Calculated properties

## pristine (001) facet of C54-type TiSi2, intact adsorbed CoCp2, adsorption density 0.64 nm⁻²
r2SCAN on r2SCAN+rVV10 geometries results
remark: the thin slab distorts; the surface is metastable, as it has a lower form; partly dissociated, with a bond stretched by over 18%
Φ_(surface+adsorbate): 3.72 eV

## clean Al(111) surface, adsorbed product of the step MoF6 → MoF5* + F*, adsorption density 0.91 nm⁻²
r2SCAN on r2SCAN+rVV10 geometries results
remark: the product may have lower forms
Φ_(surface+adsorbate): 5.14 eV

## TiN(111), with a full layer of O in the places of the next N, and H on one O in three, intact adsorbed HfF4, coverage 1.08 per nm²
r2SCAN on r2SCAN+rVV10 geometries results
remark: an idealized termination
Φ_(surface+adsorbate): 5.18 eV

## 0.5 ML O(3-fold hollow)/Mo(110)-(2×1), intact adsorbed PhSH, adsorption density 0.89 nm⁻²
r2SCAN on r2SCAN+rVV10 geometries results
Φ_(surface+adsorbate): 4.23 eV

## clean NiSi(010) slab (Miller indices referred to the Pnma cell with b shortest), intact adsorbed SiH3, adsorption density 0.89 nm⁻²
r2SCAN on r2SCAN+rVV10 geometries results
remark: the thin slab distorts; the surface is metastable, as it has a lower form; at best metastable, as a reacted form is lower
Φ_(surface+adsorbate): 4.54 eV

## clean Rh(111) surface, reacted F2 (split into 2 × F (on Rh)), adsorption density 1.01 nm⁻²
r2SCAN on r2SCAN+rVV10 geometries results
remark: other products may be lower
Φ_(surface+adsorbate): 5.50 eV

## clean Cu(100) surface, reacted SiH4 (split into SiH2 (on Cu) and 2 × H (on Cu)), adsorption density 0.99 nm⁻²
r2SCAN on r2SCAN+rVV10 geometries results
remark: other products may be lower
Φ_(surface+adsorbate): 4.59 eV

## Ir(111), with a quarter layer of O in fcc hollows (2×2), intact adsorbed dicobalt hexacarbonyl tert-butylacetylene, coverage 0.98 per nm²
r2SCAN on r2SCAN+rVV10 geometries results
remark: at best metastable, as a reacted form is lower
Φ_(surface+adsorbate): 4.77 eV

## clean Ru(0001) surface, intact adsorbed NH2, adsorption density 0.99 nm⁻²
r2SCAN on r2SCAN+rVV10 geometries results
Φ_(surface+adsorbate): 4.61 eV

## bare (110) face of RuAl, reacted O3 (split into 3 × O (on Al and Ru)), adsorption density 1.00 nm⁻²
r2SCAN on r2SCAN+rVV10 geometries results
remark: other products may be lower
Φ_(surface+adsorbate): 5.12 eV

## clean Co(0001) surface, intact adsorbed acetylacetone (enol), adsorption density 1.19 nm⁻²
r2SCAN on r2SCAN+rVV10 geometries results
Φ_(surface+adsorbate): 3.97 eV

## bare W(110), intact adsorbed acetic acid, coverage 0.88 per nm²
r2SCAN on r2SCAN+rVV10 geometries results
remark: at best metastable, as a reacted form is lower
Φ_(surface+adsorbate): 4.26 eV